We ran MACE-MPA-0 (machine-learned potential) on Ga2Zn6Ag3BO12 (I222) and found that its bulk modulus is 120 GPa.

We ran DFT (PBEsol) on Li4SiGeS6 (Cm) and found that its bulk modulus is 40 GPa.

We ran SevenNet-l3i5 (machine-learned potential) on NbLaPO (P4/nmm) and found that its bulk modulus is 74 GPa.

We ran DFT (PBEsol) on LuLaO3 (P6_3/mmc) and found that its bulk modulus is 139 GPa.